DFT results

formula	system	functional	remark	shortest O–Mg bond length [angstrom]	longest O-Mg bond distance [angstrom]	surface–adsorbate O–Si bond length [angstrom]
clean MgO(100) surface	surface O atom (bonded to 4 Mg, and to Si of the adsorbate; 0.3 Å above the adsorbate-free surface's top heavy atom) beside reacted trisilylamine (rearranged), coverage = 0.71/nm2	r2SCAN+rVV10	other products may be lower	2.14	2.40	1.68